| compound | symmetry | method | remark | ΔE$_{mix}$ vs. Cc GaAlSSe$_{2}$ and Cc GaAlSTe$_{2}$ [meV atom⁻¹] |
|---|---|---|---|---|
| GaAlSTeSe | P1 | MS1 | doubtful: it includes the strain energy of another functional's geometry | 9.929 |